First-principles data

ωB97M-V/SMD//B3LYP-D4 run on the transition state in the aqueous oxidation of the Ge-H bond of GeH2(GeH3)-H (a cluster model of germanium) by H2O2 with HF, 3 further explicit waters, etchant at 1 mol/L, its parts already together, one-step oxidation; at this point: Ge-O forms, H-O forms, Ge-H breaks, O-O breaks and H transfer (remark: probably too high, as this functional overestimates saddles with a long O-O bond) finished: WBI of the Ge–H bond to the leaving group = 0.65, IAO partial charge of the central Ge = 0.34 e, leaving-hydrogen IAO charge = 0.01 e, Wiberg bond index of the forming Ge–O bond = 0.12